First-principles data

a-SiO2 with a surface OH coverage of 4.1 per nm², butylphosphonic acid adsorbed, 1.45 nm² cell, gas at 10 Pa; transition-state theory on ωB97M-V//r2SCAN+rVV10 (remark: not checked against measurements; one patch of a glass that a learned potential made; the slab has a lower form); log10 of the equilibrium fractional coverage by the intact molecule, ignoring reactions (250 °C) -2.0